Task: estimate the PBEsol, with faces that a learned potential relaxed and DFT didn't result for HfVSi in Pnma.
Answer: formation energy of a 5 nm nanoparticle from MLIP-relaxed slabs (no DFT relaxation) -0.428 eV atom⁻¹